First-principles data

glassy GeSe, reaction Ge-Ge + NH3 → Ge-NH2 + H-Ge of one molecule with one Ge-Ge bond, at one 2.6 Å bond picked as typical, with the attacked Ge bonded to 3 Se and 1 Ge, and the leaving Ge to 2 Se and 1 Ge at angles of 94° and 103° to the bond by r²SCAN on r²SCAN+rVV10 geometries (remark: the same calculation in r2SCAN+rVV10 missed its lab check on reaction energies; a learned potential made the glass; the attacked bond doesn't fully break) => Δ$_{r}$E relative to the infinitely separated molecule and glass, negative if exoergic 1.82 eV